First-principles data

Mg₁₂SbTe₁₀I [P-4m2] by r²SCAN+rVV10 => total magnetic moment per atom 0.00 Bohr magnetons per atom
CsPb₂BiSe₂S₂ [R-3m] by r²SCAN+rVV10 => total magnetic moment per atom 0.00 Bohr magnetons per atom
BiSb(PO₄)₂ [Pm] by r²SCAN+rVV10 => total magnetic moment per atom 0.00 Bohr magnetons per atom
Rb₁₃K₄CuC₁₈O₁₈N₁₈ [C2] by r²SCAN => total magnetic moment per atom 0.00 Bohr magnetons per atom